[r2SCAN+rVV10] Rb2Mn2US6 [C2/m, No. 12]: magnitude of the spin contribution to the manganese magnetic moment in the presence of SOC = 4.02 Bohr magnetons, magnitude of the spin contribution to the uranium magnetic moment in the presence of SOC = 1.30 Bohr magnetons, net μ_spin (SOC) = 9.93 μB per formula unit
[r2SCAN+rVV10] LiInPaCl6 [P-31c]: E_hull = 22 meV/atom, cohesive energy of the solid = 4.06 eV atom⁻¹, mass per unit volume = 3.52 g/cm³, heat of formation with spin-orbit effects included = -1.946 eV atom⁻¹
[DFT-r2SCAN] Sr4CaGe3 [I4/mcm, No. 140]: average Bader volume per Sr atom = 23.6 Å3, average Bader volume per Ca atom = 16.8 Å3, average Bader volume per Ge atom = 47.9 Å3
[r2SCAN+U] Cs2BaNpF8 [I-4m2, No. 119]: Np–F nearest-neighbor distance = 2.30 Å, Ba–F nearest-neighbor distance = 2.73 Å, Cs–F nearest-neighbor distance = 2.90 Å